{"formula": "LaSbTe", "sg": "I4/mmm", "xc": "r2SCAN+rVV10", "mean imaginary dielectric constant ε₂ due to interband transitions at wavelengths of 800 to 2500 nm": 7.7}
{"formula": "TiTa3Mn2", "sg": "P4/mmm, No. 123", "xc": "r²SCAN", "mean imaginary dielectric constant ε₂ due to interband transitions at wavelengths of 800 to 2500 nm": 30}